Calculated properties

Task: estimate the GGA-PBEsol result for CsCl-type RbBr (Pm-3m).
Answer: lattice parameter a 4.072 Å, density 4.066 g/cm3, mean nearest-neighbour distance 3.527 Å and minimum distance between any two atoms 3.527 Å
Experimentally, RbBr (Fm-3m) has a density of 3.41 g/cm³.

Q: What does PET-OMat-S (machine-learned potential) give for HfZr₂N₃ (P-3m1)?
A: The bulk elastic modulus is 241 GPa.

Q: What does AM05 give for the (10-10) surface of HfTi2N3 (P-3m1) (10.6 Å film)?
A: The vacuum work function is 3.6 eV.

Q: What does HSE06@PBE give for the (10-11) surface of α-Ga2O3 (R-3c) (6.2 Å film)?
A: The IP is 9.1 eV.

Task: estimate the optB88-vdW result for BaZnOS(100) (Cmcm) (3.9 Å thick).
Answer: IP 4.6 eV

Q: What does GGA-PBE give for HfTiS4 (Pc) (remark: doubtful)?
A: The effective mass of electrons is 2.79 mₑ.

Task: estimate the DFT-LDA result for TaNbMo2O11 (R3m) (remark: doubtful).
Answer: hole effective mass (harmonic mean over directions) 2.103 mₑ

Task: estimate the GGA-PBE result for SnSe₂(110) (I-42d) (13.4 Å thick).
Answer: electron affinity 4.9 eV
As measured, SnSe2 (P-3m1) has an electron affinity of 5.18 eV (n-type).

Task: estimate the GGA-PBEsol result for a vanadium dopant on a titanium site (site 1 of 3) in ZrTi₃O₈ (Pm) (sublattice concentration 1/6).
Answer: total magnetic moment per cell 0.998 Bohr magnetons

Q: What does HSE06@PBE give for the (001) surface of rock-salt NaF (Fm-3m) (6.9 Å film)?
A: The electron affinity is 0.9 eV.

Q: What does GGA-PBE give for SiGeO4 (P21)?
A: The minimum distance between any two atoms is 1.624 Å.

Q: What does PBE+D3 give for a neutral N-on-P antisite (site 2 of 3) in Ga2NP (P3m1) (36-atom cell)?
A: The calculated energy of the lowest unoccupied state relative to the highest occupied state is 0.000 eV.

Task: estimate the GGA-PBE result for the point defect Si_I (site 4 of 4) in triclinic KIO₃ (P1) (12.5% Si substitution) (remark: doubtful: the moment doesn't fit the electron count, so bands are partly filled on this k-mesh).
Answer: total magnetic moment per cell 0.750 Bohr magnetons and maximum site-projected spin moment 0.124 Bohr magnetons

Q: What does GGA-PBEsol give for the (100) surface of Sr2TiSnO6 (I4/m) (5.6 Å film)?
A: The surface energy per unit area is 1.0 J m⁻².

Q: What does GGA-PBE give for SrAs₂O₆(11-20) (P-31m) (4.9 Å thick)?
A: The electron affinity is 3.5 eV.

Q: What does GGA-PBE give for TiSn₂SiO₈ (P3m1) (remark: doubtful: it includes the strain energy of another functional's geometry)?
A: The ΔE_mix vs. P3m1 TiSi₃O₈ and P3m1 TiSn₃O₈ is 10.45 meV per atom.

Q: What does HSE06@PBE give for a sheet of 2H-WTe₂ (4-layer)?
A: The calculated smallest direct gap is 1.539 eV.

Q: What does DFT-LDA give for Al₂AsP (P-4m2)?
A: The lattice parameter a is 3.915 Å and the lattice parameter c is 5.532 Å.

Task: estimate the GLLB-SC result for the point defect Ti_Hf (site 2 of 2) in Hf₃ZrO₈ (P-42m) (sublattice concentration 1/6).
Answer: calculated maximum gap around the Fermi energy 5.802 eV and calculated energy of the lowest unoccupied state relative to the highest occupied state 5.802 eV

Task: estimate the DFT-LDA result for Ga₅AsSb₄(010) (Cm) (8.5 Å thick).
Answer: electron affinity 4.0 eV

Task: estimate the HSE result for a sheet of ZrTiS₆.
Answer: calculated energy band gap 1.5 eV

Task: estimate the GGA-PBE result for HfAuGa(11-20) (P-6m2) (6.7 Å thick).
Answer: vacuum work function 4.5 eV

Q: What does GGA-PBE give for W₃MoB₈ (P3m1)?
A: The lattice parameter a is 3.016 Å and the lattice parameter c is 14.04 Å.

Task: estimate the HSE06@PBE result for the (11-20) surface of SnGe2SeTe2 (P3m1) (6.3 Å film).
Answer: IP 5.1 eV

Task: estimate the LDA (VWN) result for the (11-20) surface of WC-type NbN (P-6m2) (14.8 Å film).
Answer: density of states within about 0.2 eV of the Fermi energy 0.361 states/eV per atom

Q: What does GGA-PBE give for LiZnSb(11-20) (P6₃mc) (6.5 Å thick) (remark: doubtful: it includes the strain energy of another functional's geometry)?
A: The surface energy per unit area is 0.5 J m⁻².

Task: estimate the r²SCAN result for the point defect Va_O⁰ (next to 1 Li and 3 Mn) in Li₂Mn₃NbO₈ (C2/m) (supercell of 28 atoms) (remark: doubtful: the moment doesn't fit the electron count, so bands are partly filled on this k-mesh).
Answer: total magnetic moment per cell 7.333 Bohr magnetons and maximum site-projected spin moment 3.704 Bohr magnetons

Task: estimate the PET-MAD-S 1.6 (machine-learned potential) result for a neutral Ti vacancy in TiWC (P3m1) (27-atom cell, from the pure elements).
Answer: E_f 4.8 eV

Task: estimate the PBE+D3(BJ) result for the point defect Va_Te⁰ (site 1 of 3) in Ga₈Te₃Se₃S₂ (P3m1) (supercell of 48 atoms).
Answer: calculated maximum gap around the Fermi energy 0.373 eV and calculated energy of the lowest unoccupied state relative to the highest occupied state 0.373 eV

Task: estimate the PBE+D3 result for the (100) surface of theta-Al2O3 (C2/m) (11.5 Å film).
Answer: calculated smallest direct gap 4.489 eV
When bulk Al2O3 (sapphire, R-3c) is measured, the band gap is 9.0 eV.

Task: estimate the PBE+D3(BJ) result for Se substituting for Br in VPBr (P63mc) (1 in 8).
Answer: substitution energy 0.2 eV

Task: estimate the WC result for rocksalt SnSe(110) (6.3 Å thick).
Answer: vacuum work function 4.1 eV
Experimentally, SnSe (Pnma) has a work function of 3.9 eV.